Calculated properties

| compound | space group | method | result |
|---|---|---|---|
| tyrrellite (CuCo2Se4) | - | r2SCAN | avg. Bader charge (Cu) 0.45 e; avg. Bader charge (Co) 0.58 e; avg. Bader charge (Se) -0.40 e |
| monoclinic ThWO4(TeO3) | P21/c, monoclinic | r2SCAN | avg. Bader charge (Th) 2.90 e; avg. Bader charge (W) 3.06 e; avg. Bader charge (Te) 2.45 e; avg. Bader charge (O) -1.20 e |
| monoclinic ZnMn2(PO4)2·H2O | P21/c, monoclinic | r²SCAN+U | avg. Bader charge (Zn) 1.40 e; avg. Bader charge (Mn) 1.61 e; avg. Bader charge (H) 0.64 e; avg. Bader charge (P) 3.87 e; avg. Bader charge (O) -1.52 e |
| orthorhombic Ru2RhGa3 | Cmmm, orthorhombic | r2SCAN | avg. Bader charge (Ru) -0.59 e; avg. Bader charge (Rh) -0.65 e; avg. Bader charge (Ga) 0.61 e |